Calculated properties

When monoclinic Tl4ScIn3S8 in Cc (carriers: holes) is calculated with HSE06 with spin-orbit coupling where it matters, at 300 K, the hole density-of-states effective mass (HSE06) is 1.18 mₑ.
When SiAs2Te4 in P42/m is calculated with r2SCAN+rVV10, the volumetric mass density is 4.81 g/cm3, the energy relative to competing phases is 70 meV/atom and the cohesive energy Ec is 2.97 eV atom⁻¹.
We ran DFT-r2SCAN on monoclinic Ta5C3N3 in C2/m and found that its average volume per atom is 11.5 Å³ per atom.
When monoclinic MnAl7Nb8O31F in Pm is calculated with DFT-r2SCAN, the E_f is -3.03 eV atom⁻¹.
When a (102)-oriented orthorhombic ThTaC2 surface in Pnma is calculated with DFT-r2SCAN, the r2SCAN E_ads(N2, molecular) is -1.37 eV.
We ran DFT-r2SCAN on orthorhombic NiBe3 in Immm and found that its volumetric mass density is 4.28 g/cm3, its cohesive energy Ec is 4.31 eV atom⁻¹ and its total DOS at the Fermi energy is 0.209 per eV per atom.
We ran DFT-r2SCAN on Fe2Co in I4/mmm and found that its largest site-resolved magnetic moment is 2.94 μ_B, its magnetization is 2.52 T, its magnitude of the spin polarisation of the Fermi-level density of states is 13 % and its energy by which FM order is favored over the best competing order is 279 meV per magnetic atom. In experiments on Fe2Co (phase not stated), the saturation magnetisation is 2.43 T (298 K, saturation induction, approximate composition).
We ran r2SCAN+U on monoclinic KCoP2O7 in P21/c and found that its largest site-resolved magnetic moment is 3.06 μ_B, its magnetization is 0.00 T and its energy by which FM order is favored over the best competing order is -17 meV per magnetic atom.
When Y23Ir20 in P-3m1 is calculated with DFT (LDA), the volumetric mass density is 11.38 g/cm3, the energy relative to competing phases is 18 meV/atom and the total DOS at the Fermi energy is 0.23 per eV per atom.
We ran DD-r2SCANH on Mg2TiO4 in Pnma and found that its DD-r2SCANH minimum direct gap minus fundamental gap is 0.11 eV.
We ran DFT-r2SCAN on a (221)-oriented B2 ZrCo surface in Pm-3m and found that its work function Φ is 3.41 eV.
We ran DFT-r2SCAN on a (001)-oriented monoclinic Zn2Ge3O8 surface in C2/c and found that its γ_surf is 1.10 J/m2.